Simulation summary

ordered Cd0.4Zn0.6S0.2Se0.8 (R3m) by PBEsol => electron effective mass 0.08 m₀
ordered K0.75Rb0.25SrBi (I4mm) by PBEsol+D3(BJ) => electron effective mass 0.15 m₀
LiIBr2 (P6_3/mmc) by BEEF-vdW => electron effective mass 0.38 m₀
SnHg3S4 (P-43m) by HSE12 => electron effective mass 0.57 m₀
Cs2CaBrClI2 (Immm) by r²SCAN+D3(BJ) => electron effective mass 0.77 m₀
GaSbO4 (F-43m) by optB86b-vdW => electron effective mass 0.28 m₀
Ba3Lu2O6 (I4/mmm) by HSE06 => electron effective mass 1.12 m₀
ordered BeCd0.5Hg0.5S2 (I-4) by r²SCAN => electron effective mass 0.27 m₀
Sr3CaO8 (P2) by MS2 => electron effective mass 1.00 m₀
LiScIrSb (F-43m) by MS2 => electron effective mass 2.00 m₀
TePBr (P3m1) by rev-vdW-DF2 => electron effective mass 0.24 m₀
ordered Ba0.5Sr0.5IBr (Pmn2_1) by rev-vdW-DF2 => electron effective mass 0.52 m₀